Simulation summary

Calculations on the (101) surface of Cu2La2Mg [P4/mbm, tetragonal] (5.2-Å-thick slab) with DFT-r2SCAN yield a γ_surf of 1.02 J m⁻².
Calculations on the (110) surface of TiCrIrZn [F-43m] (10.7 Å film) with MACE-MPA-0 (machine-learned potential) yield a γ_surf of 1.90 J m⁻².
With r2SCAN+D3(BJ)-ATM+SOC, we obtain for the (11-20) surface of PdSrSb [P-6m2, hexagonal] (11.3-Å-thick slab) (remark: doubtful: it includes the strain energy of another functional's geometry) a γ_surf of 1.07 J m⁻².
With DFT-r2SCAN, we obtain for the (11-20) surface of GaHf2C [R-3m, rhombohedral] (4.9-Å-thick slab) a γ_surf of 2.52 J m⁻².
With MEAM (force field), we obtain for the (001) surface of Cu2Co [I4/mmm, tetragonal] (11.0-Å-thick slab) a γ_surf of 1.39 J m⁻².
Calculations on the (110) surface of PdCo5 [P4/mmm, tetragonal] (3.6-Å-thick slab) with SevenNet-l3i5 (machine-learned potential) yield a γ_surf of 1.87 J m⁻².
With PET-OMat-S (machine-learned potential), we obtain for the (100) surface of Ag7Al [I4/mmm] (8.1 Å film) a γ_surf of 0.85 J m⁻².
Calculations on the (11-20) surface of CuSrGe [P6_3/mmc, hexagonal] (8.3-Å-thick slab) with DFT (LDA) (remark: doubtful: it includes the strain energy of another functional's geometry) yield a γ_surf of 1.22 J m⁻².
Calculations on the (11-20) surface of MgS2 [R-3m, rhombohedral] (7.9-Å-thick slab) with DFT-r2SCAN yield a γ_surf of 0.66 J m⁻².
Calculations on the (100) surface of Co8Rh [I4/mmm, tetragonal] (3.7-Å-thick slab) with DFT-PBEsol yield a γ_surf of 2.83 J m⁻².
With BEEF-vdW, we obtain for the (100) surface of Ga2ZnCuLa [I-4m2, tetragonal] (4.3-Å-thick slab) (remark: doubtful: it includes the strain energy of another functional's geometry) a γ_surf of 1.14 J m⁻².
Calculations on the (001) surface of Pt7Ag4 [C2/m] (6.7 Å film) with DFT-PBEsol yield a γ_surf of 1.84 J m⁻².